Formula	Space group	Method	Remark	Result
Ta3W2Mo	P4/mmm	r2SCAN	metallic, and in good metals electrons carry most of the heat	electronic thermal conductivity LσT at 300 K (Wiedemann–Franz) 100 W m⁻¹ K⁻¹; Pugh's ratio B/G 3.39; speed of longitudinal sound waves 4.59 km s⁻¹; vt 2.11 km s⁻¹; Debye sound velocity vD 2.38 km s⁻¹; TD 277 K; κ_min 0.75 W m⁻¹ K⁻¹
WSeS	P-3m1	r²SCAN+rVV10	-	shear elastic modulus 40.4 GPa; Young's modulus 97.8 GPa; Poisson's ratio ν 0.21; calculated density 8.43 g/cm3; inverse volume compressibility 40.4 GPa; elastic anisotropy index Aᵁ 5.4
orthorhombic Sr5(BO3)3Br	C2221	r2SCAN	-	mean atoms-in-molecules (AIM) charge on Sr 1.63 e; mean atoms-in-molecules (AIM) charge on B 2.39 e; mean atoms-in-molecules (AIM) charge on O -1.62 e; mean atoms-in-molecules (AIM) charge on Br -0.78 e
tetragonal Na2TlInSe4	I-4	r²SCAN+rVV10	-	shear elastic modulus 5.7 GPa; Young's modulus 15.7 GPa; Poisson's ratio ν 0.39; calculated density 4.70 g/cm3; inverse volume compressibility 15.5 GPa; elastic anisotropy index Aᵁ 10